Simulation summary

We ran r2SCAN-D4//PBE0-D3(BJ) on the gas-phase reaction Cu(iPr-amd) → Cu(CH3) + CH3CH(CH3)NC(CH3)NCHCH3 (iPr-amd: N,N'-diisopropylacetamidinate) (remark: not checked against measurements) and found that its reaction enthalpy at 298 K is 126.6 kJ/mol.

We ran r2SCAN-D4//PBE0-D3(BJ) on the gas-phase reaction Al(CH3CH(CH2)CH3)2(Me-amd) → Al(CH3CH(CH2)CH2)(Me-amd) + CH3CH(CH3)CH3 (Me-amd: N,N'-dimethylacetamidinate) (remark: not checked against measurements) and found that its reaction enthalpy at 298 K is 91.4 kJ/mol.

When the gas-phase ligand exchange RhCl3 + Si2H6 → RhHCl2 + SiH3SiH2Cl is calculated with PBE0-D3(BJ)//ωB97X-D3(BJ) (remark: not checked against measurements; a ground state's spin is unsure), the enthalpy of reaction at 298 K is -111.0 kJ/mol.

When the gas-phase reaction WO2I2 → WO2I + I is calculated with ωB97M-V//PBE0-D3(BJ) (remark: not checked against measurements), the reaction enthalpy at 298 K is 289.0 kJ/mol.

We ran PBE0-D3(BJ)//ωB97X-D3(BJ) on the gas-phase reaction Al(C2H5)3 + N2H4 → Al(NH2NH)(C2H5)2 + C2H6 and found that its enthalpy of reaction at 298 K is -108.8 kJ/mol.

We ran PBE0-D3(BJ)//ωB97X-D3(BJ) on the vapor-phase ligand metathesis of MoI4 with Al(CH3)3 giving Mo(CH3)I3 and Al(CH3)2I (remark: not checked against measurements) and found that its enthalpy of reaction at 298 K is -28.2 kJ/mol.

When the gas-phase reaction Mo((CH3)3CN)2Cl2 → Mo((CH3)3CN)(NH)Cl2 + CH3C(CH2)CH3 is calculated with r2SCAN+rVV10//PBE0-D3(BJ) (remark: not checked against measurements), the reaction enthalpy at 298 K is 106.2 kJ/mol.

When the gas-phase reaction HMe-amd → CH3NC(CH3)NH + CH3 (HMe-amd: N,N'-dimethylacetamidine) is calculated with ωB97M-V//PBE0-D3(BJ) (remark: not checked against measurements), the reaction enthalpy at 298 K is 331.5 kJ/mol.

When the gas-phase oxidative-addition pathway from Ru(C6H6) + CH3OH to RuH(C6H6)(CH3O) is calculated with ωB97M-V//ωB97X-D3(BJ) (ωB97X-V for some structures) (remark: this method missed its lab check on transition metals' reaction enthalpies), the enthalpy of reaction at 298 K is -143.6 kJ/mol, the ΔG_rxn (100 °C, 1 bar) is -80.6 kJ/mol, the ΔG_rxn (200 °C, 1 bar) is -63.1 kJ/mol, the ΔG_rxn (300 °C, 1 bar) is -45.8 kJ/mol and the ΔG_rxn (400 °C, 1 bar) is -28.5 kJ/mol.

When the gas-phase reaction MoF6 + HCOOH → Mo(HCOO)F5 + HF is calculated with ωB97M-V//ωB97X-D3(BJ) (remark: this method missed its lab check on transition metals' reaction enthalpies), the enthalpy of reaction at 298 K is 42.0 kJ/mol, the ΔG_rxn (100 °C, 1 bar) is 41.6 kJ/mol, the ΔG_rxn (200 °C, 1 bar) is 41.8 kJ/mol, the ΔG_rxn (300 °C, 1 bar) is 41.9 kJ/mol and the ΔG_rxn (400 °C, 1 bar) is 41.9 kJ/mol.

When the gas-phase reaction TiBr4 + HF → TiFBr3 + HBr is calculated with r2SCAN-D4//PBE0-D3(BJ) (remark: not checked against measurements), the reaction enthalpy at 298 K is -25.3 kJ/mol.

When the gas-phase reaction Ir(CH2CHCHCH2)Cp → Ir(CH2CHCHCH2) + Cp is calculated with CCSD(T)//PBE0-D3(BJ) (remark: not checked against measurements), the reaction enthalpy at 298 K is 531.3 kJ/mol.

When the gas-phase reaction NiCp2 → NiCp + Cp is calculated with PBE0-D3(BJ) (remark: not checked against measurements), the reaction enthalpy at 298 K is 342.6 kJ/mol and the Δ_rS(298 K, 1 bar) is 206 J/(mol K).

When the gas-phase oxidative addition Ru(C2H5)Cp(CO) + CH3OH → RuH(C2H5)(CH3O)Cp(CO) is calculated with PBE0-D3(BJ)//ωB97X-D3(BJ) (remark: the same calculation in ωB97M-V missed its lab check on transition metals' reaction enthalpies; a species has a lower, rearranged form), the enthalpy of reaction at 298 K is 60.5 kJ/mol.

We ran ωB97M-V//PBE0-D3(BJ) on the gas-phase reaction cyclo[C(CH3)CH2CH2CH2CH2CH] → cyclo[C(CH3)CHCH2CH2CHCH] + H2 (remark: not checked against measurements) and found that its reaction enthalpy at 298 K is 119.6 kJ/mol.

When the gas-phase reaction BiH2(OtBu) → BiH2(OH) + Me2C=CH2 is calculated with ωB97M-V//PBE0-D3(BJ) (remark: not checked against measurements), the reaction enthalpy at 298 K is 60.7 kJ/mol, the reaction Gibbs free energy at 298 K and 1 bar is 9 kJ/mol, the reaction Gibbs free energy at 500 K and 1 bar is -27 kJ/mol and the reaction Gibbs free energy at 700 K and 1 bar is -63 kJ/mol.

When the vapor-phase ligand metathesis of ScCl3 with AlI3 giving ScCl2I and AlClI2 is calculated with r2SCAN-D4//ωB97X-D3(BJ) (remark: not checked against measurements), the enthalpy of reaction at 298 K is -0.5 kJ/mol.

When the gas-phase reaction AlH2I → AlH + HI is calculated with rev-vdW-DF2//PBE0-D3(BJ) (remark: the same calculation in ωB97M-V missed its lab check), the reaction enthalpy at 298 K is 248.4 kJ/mol.

We ran PW6B95-D3(BJ)//ωB97X-D3(BJ) on the vapor-phase ligand metathesis of RhCl(PF3)2 with AlH(CH3)2 giving RhH(PF3)2 and Al(CH3)2Cl (remark: not checked against measurements) and found that its enthalpy of reaction at 298 K is -76.3 kJ/mol.

We ran ωB97M-V//ωB97X-D3(BJ) on the reaction Rh(acac) + HCl → RhH(acac)Cl in the gas phase (acac: acetylacetonate) (remark: this method missed its lab check on transition metals' reaction enthalpies; a ground state's spin is unsure) and found that its enthalpy of reaction at 298 K is -144.6 kJ/mol, its ΔG_rxn (100 °C, 1 bar) is -87.0 kJ/mol, its ΔG_rxn (200 °C, 1 bar) is -71.2 kJ/mol, its ΔG_rxn (300 °C, 1 bar) is -55.4 kJ/mol and its ΔG_rxn (400 °C, 1 bar) is -39.7 kJ/mol.

We ran ωB97M-V//ωB97X-D3(BJ) on the gas-phase reaction Hf(CH3O)3Cp + C6H5OH → Hf(OC6H5)(CH3O)2Cp + CH3OH (second reactant: a molecular model of a phenolic hydroxyl; surface modeled: an oxidised carbon mask, or a resist) (remark: not checked against measurements) and found that its enthalpy of reaction at 298 K is -12.3 kJ/mol, its ΔG_rxn (100 °C, 1 bar) is -2.9 kJ/mol, its ΔG_rxn (200 °C, 1 bar) is 0.0 kJ/mol, its ΔG_rxn (300 °C, 1 bar) is 2.9 kJ/mol and its ΔG_rxn (400 °C, 1 bar) is 5.9 kJ/mol.

We ran CCSD(T)//PBE0-D3(BJ) on the gas-phase reaction SiH2(NHtBu)2 + NH3 → SiH(NH2)(NHtBu)2 + H2 and found that its reaction enthalpy at 298 K is -57.4 kJ/mol.

When the gas-phase reaction SnCl3(NHMe) → SnHCl3 + HN=CH2 is calculated with ωB97M-V//PBE0-D3(BJ) (remark: not checked against measurements), the reaction enthalpy at 298 K is 108.9 kJ/mol, the reaction Gibbs free energy at 298 K and 1 bar is 65 kJ/mol, the reaction Gibbs free energy at 500 K and 1 bar is 34 kJ/mol and the reaction Gibbs free energy at 700 K and 1 bar is 3 kJ/mol.

We ran r2SCAN+rVV10//PBE0-D3(BJ) on the gas-phase reaction Zn(C2H5)F → ZnF + C2H5 (remark: not checked against measurements) and found that its reaction enthalpy at 298 K is 274.8 kJ/mol.

When the vapor-phase ligand metathesis of RhF6 with Si2H6 giving RhHF5 and SiH3SiH2F is calculated with ωB97M-V//ωB97X-D3(BJ) (remark: not checked against measurements; a species has a lower, rearranged form), the enthalpy of reaction at 298 K is -190.3 kJ/mol, the ΔG_rxn (100 °C, 1 bar) is -211.6 kJ/mol, the ΔG_rxn (200 °C, 1 bar) is -216.8 kJ/mol, the ΔG_rxn (300 °C, 1 bar) is -221.9 kJ/mol and the ΔG_rxn (400 °C, 1 bar) is -226.8 kJ/mol.

When the gas-phase reaction Ga(NMe2)3 + HF → GaF(NMe2)2 + HNMe2 is calculated with r2SCAN-D4//PBE0-D3(BJ) (remark: not checked against measurements), the reaction enthalpy at 298 K is -65.4 kJ/mol.

We ran ωB97M(2)//PBE0-D3(BJ) on the gas-phase reaction Y(OEt)3 + H2O → Y(OH)(OEt)2 + EtOH (remark: not checked against measurements) and found that its reaction enthalpy at 298 K is 6.2 kJ/mol.

When the gas-phase reaction SiCl3(CH2CH2CH3) + Si(O)(OSiH3)3 → SiCl3(CHCH2CH3) + Si(OH)(OSiH3)3 (second reactant: a molecular model of a non-bridging oxygen, which is an Si-O radical; surface modeled: silica) is calculated with CCSD(T)//ωB97X-D3(BJ) (remark: not checked against measurements), the enthalpy of reaction at 298 K is -104.8 kJ/mol.

We ran ωB97M-V//PBE0-D3(BJ) on the gas-phase reaction SbH2(NCO) → SbH + HNCO (remark: not checked against measurements) and found that its reaction enthalpy at 298 K is 105.4 kJ/mol, its reaction Gibbs free energy at 298 K and 1 bar is 66 kJ/mol, its reaction Gibbs free energy at 500 K and 1 bar is 38 kJ/mol and its reaction Gibbs free energy at 700 K and 1 bar is 10 kJ/mol.

We ran CCSD(T)//ωB97X-D3(BJ) on the gas-phase ligand exchange IrCl(CO)3 + AlH(CH3)2 → IrH(CO)3 + Al(CH3)2Cl (remark: not checked against measurements) and found that its enthalpy of reaction at 298 K is -101.2 kJ/mol.

We ran PBE0-D3(BJ)//ωB97X-D3(BJ) on the vapor-phase ligand metathesis of TaI5 with Zn(C2H5)2 giving Ta(C2H5)I4 and Zn(C2H5)I (remark: not checked against measurements) and found that its enthalpy of reaction at 298 K is -64.0 kJ/mol.

We ran ωB97M-V//PBE0-D3(BJ) on the gas-phase reaction SiI3OCH(CH3)2 → SiI2OCH(CH3)2 + I (remark: not checked against measurements) and found that its reaction enthalpy at 298 K is 285.4 kJ/mol.